Simulation summary

[a learned potential] SrBe3P3 (Pm-3n): relative energy of the lowest competing CSP structure (this crystal = 0, both MLIP-relaxed) = -14 meV atom⁻¹
[a learned potential] La₄Si₃ (#220): relative energy of the lowest competing CSP structure (this crystal = 0, both MLIP-relaxed) = 45 meV atom⁻¹
[a learned potential] La₆InGa (#123): relative energy of the lowest competing CSP structure (this crystal = 0, both MLIP-relaxed) = -2 meV atom⁻¹
[a learned potential] lithium dihydrogen phosphate (#43): relative energy of the lowest competing CSP structure (this crystal = 0, both MLIP-relaxed) = -72 meV atom⁻¹
[a learned potential] sodium metasilicate (#36): relative energy of the lowest competing CSP structure (this crystal = 0, both MLIP-relaxed) = 34 meV atom⁻¹